DFT results

Q: What does CHGNet 0.3.0 (machine-learned potential) give for the (0001) facet of GdH₃O₃ (P6₃/m) (t_film = 5.4 Å)?
A: The surface energy is 0.50 J/m².

Task: estimate the DFT-PBEsol result for the (11-20) surface of Cs4RhCuC4 (P-3m1) (8.4 Å film).
Answer: ionization energy 2.03 eV

Q: What does DFT-PBEsol give for Ag incorporated on the Mg sublattice (Ag_Mg) (site 2 of 2) in Mg₂Zn₅O₇ (R3m) (1-in-6 replacement)?
A: The net spin moment of the cell is 1 μB and the largest spin moment on one atom is 0.269 μB.

Q: What does DFT (LDA) give for the (11-20) surface of Mg2Cl3Br (P-6m2) (8.6 Å film)?
A: The electron affinity is 4.02 eV.

Task: estimate the DFT-PBE result for the (112̄0) facet of CaHfO₂F₂ (R3m) (t_film = 5.6 Å).
Answer: mean distance to the nearest neighbour 2.070 Å, distance between the film's outermost nuclei 7.237 Å and shortest distance between two atoms 1.934 Å

Task: estimate the DFT (LDA) result for the (112̄0) facet of WC-type NbN (t_film = 4.4 Å).
Answer: work function 4.10 eV
As measured, NbN (phase not stated) has a work function of 3.92 eV.

Task: estimate the HSE06@PBE result for the (10-10) surface of wurtzite GaN (P63mc) (11.2 Å film).
Answer: calculated band gap 2.62 eV
Measurements on bulk GaN (hexagonal, P63mc) find a band gap of 3.44 eV (298 K).

Task: estimate the DFT-PBE result for a neutral H interstitial in ScAlN2 (R-3m) (28-atom cell, from the pure elements) (remark: doubtful: it includes the strain energy of another functional's geometry).
Answer: formation energy 2.13 eV